Calculations on VCuAl2 (P4/mmm, #123) with r2SCAN yield a net spin moment of 0.0 μB per atom.
Calculations on LaIrIn (Pnma, #62) with r2SCAN yield an average Bader charge of La of 1.44 e, an average Bader charge of Ir of -1.64 e and an average Bader charge of In of 0.20 e.
Calculations on LiPb2Br6 (Pnnm, #58) with r²SCAN+rVV10 yield a calculated band gap with SOC of 0.00 eV.
Calculations on NbFe2B2 (I4/mmm, #139) with r2SCAN yield a calculated electronic band gap of 0.0 eV.